{"formula": "InGa2AlO6", "sg": "Cm", "case": "+1.6% (001) biaxial strain", "xc": "PBEsol", "total energy per atom referenced to zero strain [meV atom⁻¹]": 5.056, "average in-plane stress (tensile positive) [GPa]": 4.761}
{"formula": "ZrCo6Ge3Si3", "sg": "P-6m2", "case": "+2.4% (0001) biaxial strain", "xc": "PBEsol", "total energy per atom referenced to zero strain [meV atom⁻¹]": 15.36, "average in-plane stress (tensile positive) [GPa]": 8.061}
{"formula": "ordered Si0.25Ge0.75", "sg": "P3m1", "case": "+1.5% (0001) biaxial strain", "xc": "MACE-MPA-0 (machine-learned potential)", "total energy per atom referenced to zero strain [meV atom⁻¹]": 5.242, "average in-plane stress (tensile positive) [GPa]": 2.401}
{"formula": "Cr3Si-type Nb3Sb", "case": "+2% [110] uniaxial strain, lateral dimensions fixed", "xc": "PBE", "total energy per atom referenced to zero strain [meV atom⁻¹]": 5.986, "axial stress under uniaxial loading (tensile positive) [GPa]": 5.253}
{"formula": "InWO3", "sg": "Pm-3m", "case": "+1.5% [001] uniaxial strain, lateral dimensions fixed", "xc": "PBEsol", "total energy per atom referenced to zero strain [meV atom⁻¹]": 3.309, "axial stress under uniaxial loading (tensile positive) [GPa]": 5.467}
{"formula": "Se (selenium)", "sg": "P3121", "case": "+2% (0001) biaxial strain, out-of-plane dimension fixed", "xc": "LDA", "total energy per atom referenced to zero strain [meV atom⁻¹]": 3.099, "average in-plane stress (tensile positive) [GPa]": 1.164}
{"formula": "LiSi2N3", "sg": "Cmc21", "case": "sheared by +2.25% between the [100] and [001] axes", "xc": "PBE+D3(BJ)", "total energy per atom referenced to zero strain [meV atom⁻¹]": 1.605, "tangential stress [GPa]": 2.369}
{"formula": "Hg3ZnSe2TeS", "sg": "Pm", "case": "-2% (001) biaxial strain", "xc": "MACE-MPA-0 (machine-learned potential)", "total energy per atom referenced to zero strain [meV atom⁻¹]": 4.992, "average in-plane stress (tensile positive) [GPa]": -1.052}